DFT results

With r²SCAN, we obtain for YLi₂O₆I (R-3) a m_e* of 0.99 m_e. With r²SCAN, we obtain for ZnKRbO₂ (I4mm) a m_e* of 0.60 m_e. Calculations on Li2BrClF8 (P-4) with r²SCAN yield a m_e* of 3.92 m_e. With r²SCAN, we obtain for ordered Cs₀.₅Rb₀.₅PbBr₃ (Pmn2₁) a m_e* of 0.67 m_e. Calculations on MgZn2CdSTe3 (Pm) with r²SCAN yield a m_e* of 0.16 m_e. With DFT-LDA, we obtain for MgSbTe₂Br (C2/m) a m_e* of 0.19 m_e. With r2SCAN+D3(BJ), we obtain for Mg2VI6 (P-31m) (remark: doubtful) a m_e* of 1.63 m_e. Calculations on LiYPdGe (F-43m) with WC yield a m_e* of 0.37 m_e. With HSE, we obtain for AlGa₂PSb₂ (Imm2) a m_e* of 0.26 m_e. Calculations on In2Ga2SSe3 (Cm) with DFT-LDA yield a m_e* of 0.10 m_e. Calculations on WKCsO₂F₄ (Cm) with r2SCAN+D3(BJ)-ATM (remark: doubtful) yield a m_e* of 6.28 m_e. With r2SCAN+rVV10, we obtain for BaBi2O4 (R-3m) a m_e* of 0.66 m_e.